crystal & symmetry & system & theory & remark & E$_{form}$ [eV] \\
\hline
La$_4$BiSb$_3$ & Pm$\bar{3}$m & neutral missing lanthanum atom (v$_\text{La}$) (next to 2 Bi and 4 Sb), 32-atom cell, μ$_i$ = μ$_i$(pure element) & PBE & - & 5.15 \\
GaAlNAs & P3m1 & neutral aluminum-on-gallium antisite defect (Al$_\text{Ga}$), 36-atom cell, μ$_i$ = μ$_i$(pure element) & SevenNet-l3i5 (machine-learned potential) & - & -0.73 \\
Ni$_2$ZnGe & Fm$\bar{3}$m & neutral missing germanium atom (v$_\text{Ge}$), 32-atom cell, μ$_i$ = μ$_i$(pure element) & PET-OMat-S (machine-learned potential) & - & 1.42 \\
reidite (ZrSiO$_4$) & I4$_1$/a & neutral missing zirconium atom (v$_\text{Zr}$), 24-atom cell, μ$_i$ = μ$_i$(pure element) & PET-OMat-S (machine-learned potential) & - & 16.29 \\
AlB$_5$N$_6$ & Cm & neutral missing nitrogen atom (v$_\text{N}$) (site 1 of 6), 36-atom cell, μ$_i$ = μ$_i$(pure element) & rVV10 & - & 6.71 \\
WAl12 & Im-3 & neutral Al vacancy, 26-atom cell, Al-rich & PBEsol & - & 1.82 \\
YScTa2O8 & P2 & neutral Sc-on-Ta antisite (site 2 of 2), 24-atom cell, from the pure elements & vdW-DF-cx & doubtful: it includes the strain energy of another functional's geometry & 3.88 \\
CoNiSi$_2$ & P2$_1$ & neutral missing silicon atom (v$_\text{Si}$) (next to 4 Co, 3 Ni and 6 Si), 32-atom cell, μ$_i$ = μ$_i$(pure element) & PBE & - & 0.54 \\
A15 Ti$_3$Au & - & neutral titanium-on-gold antisite defect (Ti$_\text{Au}$), 32-atom host supercell, Ti-rich regime & r²SCAN+rVV10 & doubtful: it includes the strain energy of another functional's geometry & 0.82 \\
Sb$_2$Te$_3$ & R$\bar{3}$m & neutral missing tellurium atom (v$_\text{Te}$) (3-fold site), 35-atom supercell at -1% equibiaxial strain parallel to (0001), Sb-rich growth conditions & revPBE+D3(BJ) & doubtful: it includes the strain energy of another functional's geometry & 1.39 \\
Ba$_2$LaCu$_2$TlO$_7$ & Pmm2 & neutral missing oxygen atom (v$_\text{O}$) (site 1 of 4), 26-atom cell, μ$_i$ = μ$_i$(pure element) & MACE-MPA-0 (machine-learned potential) & - & 2.72 \\
Mo$_3$S$_4$SeTe & Cm & neutral selenium-on-sulfur antisite defect (Se$_\text{S}$) (site 2 of 4), 27-atom cell, μ$_i$ = μ$_i$(pure element) & PBE+D3(BJ) & - & 0.50 \\